{"formula": "CaPd2Ga3", "sg": "P6/mmm", "xc": "r2SCAN meta-GGA", "4d-projected electron count per Pd site in the occupied bands": 9.3, "centroid of the occupied Pd 4d PDOS (EF = 0) [eV]": -3.44, "4s-projected electron count per Ga site in the occupied bands": 1.1, "centroid of the occupied Ga 4s PDOS (EF = 0) [eV]": -6.93, "4p-projected electron count per Ga site in the occupied bands": 2.4, "centroid of the occupied Ga 4p PDOS (EF = 0) [eV]": -3.41}
{"formula": "triclinic VZnF6", "sg": "No. 2", "xc": "r²SCAN+U", "3d-projected electron count per Zn site in the occupied bands": 9.9, "occupied Zn 3d band centre relative to the VBM [eV]": -4.27, "3d-projected electron count per V site in the occupied bands": 2.7, "occupied V 3d band centre relative to the VBM [eV]": -4.06, "2p-projected electron count per F site in the occupied bands": 5.6, "occupied F 2p band centre relative to the VBM [eV]": -4.19}
{"formula": "monoclinic HgBa6Te3I2", "sg": "No. 12", "xc": "r²SCAN+rVV10", "5p-projected electron count per Ba site in the occupied bands": 6.0, "centroid of the occupied Ba 5p PDOS (EF = 0) [eV]": -14.85, "5d-projected electron count per Hg site in the occupied bands": 10, "centroid of the occupied Hg 5d PDOS (EF = 0) [eV]": -7.62, "5s-projected electron count per Te site in the occupied bands": 1.9, "centroid of the occupied Te 5s PDOS (EF = 0) [eV]": -11.63}
{"formula": "hexagonal La5Ge3Se", "sg": "No. 193", "xc": "r2SCAN meta-GGA", "4p-projected electron count per Ge site in the occupied bands": 3.0, "centroid of the occupied Ge 4p PDOS (EF = 0) [eV]": -1.50, "4p-projected electron count per Se site in the occupied bands": 4.3, "centroid of the occupied Se 4p PDOS (EF = 0) [eV]": -4.06}
{"formula": "tetragonal GaAu12Mg3", "sg": "No. 123", "xc": "r2SCAN meta-GGA", "5d-projected electron count per Au site in the occupied bands": 9.8, "centroid of the occupied Au 5d PDOS (EF = 0) [eV]": -4.83, "4s-projected electron count per Ga site in the occupied bands": 1.5, "centroid of the occupied Ga 4s PDOS (EF = 0) [eV]": -6.39, "4p-projected electron count per Ga site in the occupied bands": 2.5, "centroid of the occupied Ga 4p PDOS (EF = 0) [eV]": -4.22}
{"formula": "hexagonal Nb3BiTe3", "sg": "No. 176", "xc": "r²SCAN+rVV10", "5s-projected electron count per Te site in the occupied bands": 1.7, "centroid of the occupied Te 5s PDOS (EF = 0) [eV]": -11.63, "5p-projected electron count per Te site in the occupied bands": 4.2, "centroid of the occupied Te 5p PDOS (EF = 0) [eV]": -3.33}
{"formula": "monoclinic TiAgCsO3", "sg": "No. 15", "xc": "r2SCAN meta-GGA", "5p-projected electron count per Cs site in the occupied bands": 5.9, "occupied Cs 5p band centre relative to the VBM [eV]": -7.70, "4d-projected electron count per Ag site in the occupied bands": 9.7, "occupied Ag 4d band centre relative to the VBM [eV]": -2.91, "3d-projected electron count per Ti site in the occupied bands": 2.1, "occupied Ti 3d band centre relative to the VBM [eV]": -3.15}
{"formula": "rhombohedral Pt7La2", "sg": "No. 166", "xc": "r2SCAN meta-GGA", "5d-projected electron count per La site in the occupied bands": 2.1, "centroid of the occupied La 5d PDOS (EF = 0) [eV]": -3.41, "4f-projected electron count per La site in the occupied bands": 0.2, "centroid of the occupied La 4f PDOS (EF = 0) [eV]": -2.42, "5d-projected electron count per Pt site in the occupied bands": 8.9, "centroid of the occupied Pt 5d PDOS (EF = 0) [eV]": -3.42}
{"formula": "NdNiC2", "sg": "Amm2", "xc": "r2SCAN meta-GGA", "5d-projected electron count per Nd site in the occupied bands": 2.1, "centroid of the occupied Nd 5d PDOS (EF = 0) [eV]": -3.58, "3d-projected electron count per Ni site in the occupied bands": 8.7, "centroid of the occupied Ni 3d PDOS (EF = 0) [eV]": -2.65, "2p-projected electron count per C site in the occupied bands": 3.2, "centroid of the occupied C 2p PDOS (EF = 0) [eV]": -5.37}
{"formula": "tetragonal IrLaPN", "sg": "No. 129", "xc": "r2SCAN meta-GGA", "3p-projected electron count per P site in the occupied bands": 2.7, "centroid of the occupied P 3p PDOS (EF = 0) [eV]": -6.59, "2p-projected electron count per N site in the occupied bands": 4.0, "centroid of the occupied N 2p PDOS (EF = 0) [eV]": -4.76}
{"formula": "tetragonal GaPtY2", "sg": "No. 123", "xc": "r2SCAN meta-GGA", "4p-projected electron count per Ga site in the occupied bands": 2.4, "centroid of the occupied Ga 4p PDOS (EF = 0) [eV]": -2.17}
{"formula": "TlCeCr2O8", "sg": "C2/m", "xc": "r²SCAN+U", "6s-projected electron count per Tl site in the occupied bands": 1.9, "occupied Tl 6s band centre relative to the VBM [eV]": -4.26, "6p-projected electron count per Tl site in the occupied bands": 0.4, "occupied Tl 6p band centre relative to the VBM [eV]": -5.18, "5d-projected electron count per Ce site in the occupied bands": 1.0, "occupied Ce 5d band centre relative to the VBM [eV]": -5.37}